Calculated properties

Q: What does DD-PBE0 on HSE06 geometries give for cadmium on a lattice site in diamond cubic silicon (space group Fd-3m) (charge 0, spin 1, about C3v symmetry, nucleus: Si with 4 Si at 2.35 to 2.36 Å, 3.71 Å from the atom with the most spin, mean of 3 alike) (remark: the ground state is unsure)?
A: The net spin on the atom (in its Voronoi cell) is 0.023 electrons.